Simulation summary

At the DFT-r2SCAN level, BaPdRhGe2 (F222, No. 22) (I-4m2 order) shows a volume per atom of 22.0 Å³/atom.